Computed values

crystal  case  theory  remark  d$_{min}$(Hf–O) [Å]  largest bonded Hf–O distance [Å]  r(Hf_surf–N_ads) [Å]
hydroxylated m-HfO$_{2}$($\bar{1}$11) slab with 2.3 singly coordinated and 2.3 bridge-bonded OH groups per nm² of surface  surface Hf atom (bonded to 6 O, and to N of the adsorbate; 1.7 Å below the adsorbate-free surface's top heavy atom; one of 2 alike) beside the adsorbed product of the step O-Hf(NMe2)3* → O-Hf(NMe2)(NMeCH2)* + HNMe2 (earlier: Hf(NMe2)4 binds at O-H and loses NMe2 as HNMe2), θ = 0.76 nm⁻²  r2SCAN+rVV10  the product may have lower forms  2.08  2.30  2.27